| Compound | Case | Method | Remark | Result |
|---|---|---|---|---|
| bare Ru(0001) slab | reaction CoCp(CO)2 → CoCp(CO)2* (between the inhibitors; CoCp(CO)2 = dicarbonyl(cyclopentadienyl)cobalt) at a full inhibitor layer of bis(dimethylamino)dimethylsilane (bound by SiMe2(NMe2)2 → SiC6H17N2* + ½ H2; 1.9 per nm²), 1.57 nm² cell | r2SCAN+rVV10 | not checked against measurements; the inhibitors move aside, over an unknown barrier | energy change of reaction from isolated reactants to adsorbed products -2.00 eV |
| CH3C(CH3)NH* dissociation to CH3C(CH3)N* + H* at the (321) surface of molybdenum | - | rev-vdW-DF2 | not checked against measurements | ΔE of reaction with adsorbates at infinite separation -0.74 eV |